DFT results

| Formula | Case | Theory | Remark | d_min(Si–H) [Å] | Longest Si–H bond length [Å] | Interatomic distance between bonded Si and N atoms [Å] | Height h above the top non-H atom of the adsorbate-free slab [Å] |
|---|---|---|---|---|---|---|---|
| pristine CoSi2(111) terminated by a complete Si–Co–Si triple layer | Si atom (bonded to 3 H and N) of intact adsorbed SiH3(NMe2), adsorbed at a surface density of 0.91 × 10¹⁴ per cm² | r²SCAN+rVV10 | at best metastable, as a reacted form is lower | 1.47 | 1.49 | 1.82 | 2.8 |